Calculated properties

r2SCAN+rVV10 gives CoAl2S4 (I-42m) an average volume per atom of 20 Å3/atom.
r²SCAN predicts that AlGe₃MoN₅ (P1, No. 1) has an average volume per atom of 12 Å3/atom.
G₀W₀@r2SCAN (with r2SCAN's spin-orbit coupling added) predicts that Sr(CF₄)₆(PF₆)₂ (R3̄, No. 148) has a calculated Eg^dir (G0W0+SOC) of 13.85 eV and a calculated minimum direct gap minus fundamental gap from G0W0 with spin-orbit coupling of 0.00 eV.
r²SCAN predicts that Ti₃B₄C (P6₃/mmc, No. 194) has an average volume per atom of 9 Å3/atom.